At the r2SCAN level, orthorhombic titanium manganese boride (TiMnB$_{3}$) (#63) shows a maximum sphere-projected spin moment of 2.36 Bohr magnetons.
At the r2SCAN+U level, orthorhombic LiFeGeO$_{4}$ (#74) shows a G of 81.2 GPa, a Young's modulus E of 204 GPa, a Poisson's ratio ν of 0.26, a density ρ of 4.65 g cm⁻³, a bulk modulus of 141 GPa and a Ranganathan–Ostoja-Starzewski anisotropy index of 0.54.
At the r2SCAN level, Sc2PtP (Amm2) shows a ρλ along the worst axis of 31.1 ×10⁻¹⁶ Ω m².
At the r2SCAN level, FeNi14Al (Amm2) shows a ρλ along the worst axis of 13.1 ×10⁻¹⁶ Ω m² and a spin polarization P of the electric current of 65 %.
At the r2SCAN level, La12AgAl3 (P4/mmm) shows a plasma frequency ω$_{p}$ of 3.22 eV, an RMS Fermi velocity of 3.09 ×10⁵ m/s, a figure of merit ρ$_{0λ}$ of 16.2 ×10⁻¹⁶ Ω m², a lowest plasma frequency ω$_{p}$ of 2.86 eV, a maximum Drude plasma frequency of 3.38 eV and a resistivity scaling figure of merit ρλ for the best axis of 14.9 ×10⁻¹⁶ Ω m².
According to r2SCAN, monoclinic Pt$_{3}$BBi (#12) has a V/N of 16 Å3/atom.
At the r2SCAN level, orthorhombic Ti-Ta-Zn compound Ti$_{2}$Ta$_{2}$Zn (#69) shows an interband imaginary permittivity ε″ at 0.5 eV of 103, an interband imaginary permittivity ε″ at 0.75 eV of 62, an interband imaginary permittivity ε″ at 1 eV of 47, an interband imaginary permittivity ε″ at 1.25 eV of 29, an interband imaginary permittivity ε″ at 1.5 eV of 20 and an interband imaginary permittivity ε″ at 2 eV of 14.
According to r2SCAN, SrNiNpS3 (Cmcm) has a local magnetic moment on Ni of -0.41 Bohr magnetons and a local magnetic moment on Np of 3.18 Bohr magnetons.
At the r2SCAN+rVV10 level, AgCdGaTe3 (Cm) shows a hole effective mass along [010] of 0.16 m0, a hole effective mass along the c axis of 0.87 m0 and a hole effective mass perpendicular to the bc plane of 34 m0.
According to r2SCAN, Cs3AuGe4 (Pmmn) has a Pugh ratio (K/G) of 1.98, a longitudinal sound velocity v$_{L}$ of 2.49 km/s, a transverse wave speed c$_{T}$ of 1.37 km/s, a mean sound speed of 1.52 km/s, a Debye temperature θ$_{D}$ of 136 K and a lower limit of lattice thermal conductivity of 0.26 W/mK.
At the r2SCAN shifted to the HSE06 gap level, orthorhombic InTaTeO$_{5}$(TeO$_{3}$) (#29) shows a direct absorption onset at α = 1 μm⁻¹ of 4.72 eV, a calculated optical absorption onset relative to E$_{g}$ of 0.83 eV, a direct absorption onset at α = 10 μm⁻¹ of 5.10 eV, an α at 589 nm (direct transitions only) of 0.00 per μm and a maximum theoretical PV efficiency for a 0.5-micrometer-thick absorber (direct absorption only) of 0.0 %.
At the r2SCAN+rVV10 level, trigonal rubidium potassium niobium chloride (RbKNbCl$_{6}$) (#163) shows a local magnetic moment on Nb of 0.64 Bohr magnetons.
At the r2SCAN level, orthorhombic ordered Zr$_{0.25}$Ti$_{0.75}$ (#25) shows a R(450 nm) of 59 %, a R(550 nm) of 62 %, a R(633 nm) of 63 % and a R(650 nm) of 62 %.
According to r2SCAN, monoclinic La-Mg-Cu compound LaMg$_{11}$Cu (#12) has a plasma frequency ω$_{p}$ of 3.90 eV, an RMS Fermi velocity of 5.79 ×10⁵ m/s, a figure of merit ρ$_{0λ}$ of 20.4 ×10⁻¹⁶ Ω m², a lowest plasma frequency ω$_{p}$ of 3.21 eV, a maximum Drude plasma frequency of 4.92 eV and a resistivity scaling figure of merit ρλ for the best axis of 13.7 ×10⁻¹⁶ Ω m².
According to r2SCAN+rVV10, K2HgPaI6 (R3) has a magnitude of m$_{s}$(Pa) with SOC of 0.96 Bohr magnetons and a total spin magnetization with SOC of 0.94 μB per formula unit.
According to r2SCAN, cubic Hf-Cu-Ag-Zn compound HfCuAgZn (#216) has a plasma frequency ω$_{p}$ of 4.89 eV, an RMS Fermi velocity of 6.61 ×10⁵ m/s and a figure of merit ρ$_{0λ}$ of 14.0 ×10⁻¹⁶ Ω m².
At the r2SCAN level, La4TaN5 (I4) shows a 11 component of the elastic stiffness tensor in Voigt notation of 240 GPa, a 12 component of the elastic stiffness tensor in Voigt notation of 89.6 GPa, a 13 component of the elastic stiffness tensor in Voigt notation of 75.0 GPa, a 33 component of the elastic stiffness tensor in Voigt notation of 168 GPa, a 44 component of the elastic stiffness tensor in Voigt notation of 63.3 GPa and a 66 component of the elastic stiffness tensor in Voigt notation of 86.6 GPa.
According to r2SCAN, rhombohedral Ta-Mn-Zn compound TaMnZn (#166) has a formation enthalpy of -0.1 eV atom⁻¹.
At the r2SCAN level, Rb3Na2ScF9 (P-3m1) shows a magnetic moment per atom of 0.1 μ_B/atom.
At the HSE06 level, Cs2KBi2Br9 (P-3m1) shows a calculated band gap E$_{g}$ of 3.1 eV.
According to r2SCAN, tetragonal NpNiAsN (#129) has a formation enthalpy of -1.1 eV atom⁻¹.
At the r2SCAN level, tetragonal Sr-Au-Al compound SrAu$_{3}$Al$_{4}$ (#123) shows a G of 36.6 GPa, a Young's modulus E of 96.8 GPa, a Poisson's ratio ν of 0.32, a density ρ of 8.10 g cm⁻³, a bulk modulus of 90.0 GPa and a Ranganathan–Ostoja-Starzewski anisotropy index of 0.32.
According to r2SCAN, tetragonal Ca-Zr-Rh compound CaZr$_{2}$Rh$_{3}$ (#123) has an interband imaginary permittivity ε″ at 3 eV of 12 and an interband imaginary permittivity ε″ at 5 eV of 13.
According to r2SCAN, Mg2FeIr5Si2 (P4/mbm) has a ρλ along the worst axis of 55.0 ×10⁻¹⁶ Ω m² and a spin polarization P of the electric current of 34 %.
At the r2SCAN level, tetragonal Pd-In-Sn compound Pd$_{5}$InSn (#123) shows a V/N of 17 Å3/atom.
At the r2SCAN level, orthorhombic Ho-Au compound HoAu (#63) shows an interband imaginary permittivity ε″ at 0.5 eV of 69, an interband imaginary permittivity ε″ at 0.75 eV of 52, an interband imaginary permittivity ε″ at 1 eV of 40, an interband imaginary permittivity ε″ at 1.25 eV of 35, an interband imaginary permittivity ε″ at 1.5 eV of 23 and an interband imaginary permittivity ε″ at 2 eV of 14.
At the r2SCAN level, orthorhombic Ba-La-In compound Ba$_{2}$LaIn$_{3}$ (#65) shows an interband imaginary permittivity ε″ at 3 eV of 6.6 and an interband imaginary permittivity ε″ at 5 eV of 4.6.
At the r2SCAN+U level, triclinic calcium molybdenum oxide (Ca$_{2}$Mo$_{3}$O$_{8}$) (#2) shows a formation enthalpy of -2.5 eV atom⁻¹.
At the HSE06 level, triclinic C$_{18}$H$_{20}$N$_{4}$O$_{6}$ (#2) shows a calculated minimum vertical gap between the valence and conduction bands of 3.37 eV and a calculated fundamental gap including spin–orbit effects of 3.38 eV.
At the r2SCAN+rVV10 level, orthorhombic ErSI (#59) (remark: 4f levels left out) shows a calculated band gap E$_{g}$ of 2.9 eV.
At the r2SCAN level, monoclinic TlLa(CO$_{3}$)$_{2}$ (#15) shows a V/N of 15 Å3/atom.
According to r2SCAN, triclinic Y-Ag compound Y$_{13}$Ag$_{2}$ (#2) has a magnetisation μ$_{0M}$ of 0.083 T and a spin polarization at E$_{F}$ of 15 %.